First-principles data

| Formula | Symmetry | System | Method | Cell spin magnetic moment [Bohr magnetons] | Largest local spin magnetic moment μ_spin [Bohr magnetons] |
|---|---|---|---|---|---|
| Mn₂MgP₂O₈F₂ | P1̄ | neutral vacant manganese site (VMn) (site 1 of 2), 30 atoms/cell | r2SCAN | 3 | 2.635 |
| Ni₂GeO₄ (nickel germanate) | Fd3̄m | hafnium atom occupying a nickel lattice site (HfNi), 1 in every 8 substituted | PBEsol | 12.04 | 1.519 |
| Li₂HfCl₆ (lithium hafnium chloride) | - | sulfur atom occupying a chlorine lattice site (SCl) in a sheet, 1 in every 24 substituted | PBEsol | 1 | 0.599 |
| Ti₃HfMg₂O₁₀ | Cm | vanadium atom occupying a titanium lattice site (site 3 of 3), 11.1% V doping | r2SCAN | 1 | 0.791 |